Calculated properties

vdW-DF-cx predicts that a lithium dopant on a manganese site (Li(Mn)) (next to 4 Co and 4 Mn) in AlCoMn2 [F-43m] (1 out of 16) (remark: doubtful: the moment doesn't fit the electron count, so bands are partly filled on this k-mesh) has a cell spin magnetic moment of 53.86 μB and a largest single-site spin moment (m_max) of 3.187 μB.
DFT (r2SCAN) predicts that a fluorine dopant on an oxygen site (F(O)) (4-fold site) in CrKS2O8 [P-3] (1 out of 24) has a cell spin magnetic moment of 10 μB and a largest single-site spin moment (m_max) of 2.828 μB.
DFT (r2SCAN) predicts that neutral interstitial hydrogen (H(i)) in CoLiRb2Cl6 [P-3m1] (30-atom supercell) has a cell spin magnetic moment of 11 μB and a largest single-site spin moment (m_max) of 2.885 μB.
rev-vdW-DF2 predicts that a bismuth dopant on a silver site (Bi(Ag)) in delafossite InAgO2 (1 out of 7) (remark: doubtful: the moment doesn't fit the electron count, so bands are partly filled on this k-mesh) has a cell spin magnetic moment of 1.481 μB and a largest single-site spin moment (m_max) of 0.404 μB.